{"compound": "tetragonal BaAu2Si2", "space_group": "I4/mmm", "system": "recoil-free γ-ray resonance absorption by gold-197", "method": "r²SCAN", "quadrupole splitting ΔEQ of Au [mm/s]": -0.31, "electric field gradient Vzz at Au [×10²¹ V/m²]": -2.94, "EFG asymmetry parameter η at the Au site": 0.00}
{"compound": "orthorhombic MnPd14Pt", "space_group": "Amm2", "method": "r2SCAN+SOC", "magnetic anisotropy energy density [MJ/m³]": 0.90, "magnetocrystalline anisotropy energy [meV per magnetic atom]": 1.4, "magnetocrystalline anisotropy field μ₀H_A [T]": 4.7, "dimensionless magnetic hardness (κ)": 2.20, "theoretical limit of the magnetic energy product (BH)_max [kJ/m³]": 47}
{"compound": "rhombohedral AuIn2S", "space_group": "R-3m", "system": "recoil-free γ-ray resonance absorption by gold-197", "method": "r²SCAN", "quadrupole splitting ΔEQ of Au [mm/s]": -1.82, "electric field gradient Vzz at Au [×10²¹ V/m²]": -17.2, "EFG asymmetry parameter η at the Au site": 0.00}
{"compound": "Ti3TaCo4", "space_group": "R-3m", "method": "r2SCAN+SOC", "magnetic anisotropy energy density [MJ/m³]": 0.70, "magnetocrystalline anisotropy energy [meV per magnetic atom]": 0.12, "magnetocrystalline anisotropy field μ₀H_A [T]": 3.6, "dimensionless magnetic hardness (κ)": 1.91, "theoretical limit of the magnetic energy product (BH)_max [kJ/m³]": 48}
{"compound": "amorphous SiO2", "system": "interstitial Ni, mean over sites", "method": "HSE06", "remark": "this method missed its lab check; a learned potential made the glass; HSE06 spreads holes too much in silica", "E_vert(+1→0) referenced to the valence band maximum [eV]": 7.04, "EC − Et, vertical transition +1 → 0 [eV]": 0.46}
{"compound": "NiRh6Ir2", "space_group": "P-1", "method": "r²SCAN", "unsigned quadrupole coupling constant (QCC) of Ir [MHz]": 54.4, "highest ν_NQR(Ir) [MHz]": 28.1}
{"compound": "Sr2AuZn4Ge3", "space_group": "P-4m2", "method": "r²SCAN", "electric field gradient Vzz at Au [×10²¹ V/m²]": -9.06, "EFG asymmetry parameter η at the Au site": 0.00}
{"compound": "tetragonal Ba2PuHfN4", "space_group": "P4mm", "method": "r2SCAN shifted to the HSE06 gap", "optical absorption coefficient for vertical transitions at a wavelength of 589 nm [per μm]": 14}
{"compound": "cubic TiPtSi", "space_group": "F-43m", "system": "electron carriers", "method": "HSE06+SOC", "peak relaxation-time-normalized power factor at 300 K with S at least 100 μV K⁻¹ in absolute value [×10¹⁰ W/(m K² s)]": 9.9}
{"compound": "monoclinic Fe2Pd4Au3", "space_group": "C2/m", "method": "r2SCAN+SOC", "m_orb(Fe) for M ∥ [1 0 −2] [Bohr magnetons]": 0.068, "μ_orb of Fe (spins ∥ b) [Bohr magnetons]": 0.027}
{"compound": "hexagonal Ba2Au3Ga6", "space_group": "P-62m", "system": "recoil-free γ-ray resonance absorption by gold-197", "method": "r²SCAN", "quadrupole splitting ΔEQ of Au [mm/s]": -0.41, "electric field gradient Vzz at Au [×10²¹ V/m²]": -3.62, "EFG asymmetry parameter η at the Au site": 0.62}
{"compound": "hexagonal Ba3(BO3)As", "space_group": "P63/mmc", "system": "substitutional N on the O site", "method": "r2SCAN with HSE06 band edges", "remark": "further charges may be stable", "charge-state transition level (0/-) referenced to the VBM [eV]": 0.55}